Simulation summary

Task: estimate the GGA-PBE result for NiPt3Pd2Au2 in Fmm2, #42 (remark: doubtful).
Answer: energy of mixing from Pt2PdAu and Ni2PdAu in the Pmm2 structure -9.861 meV/atom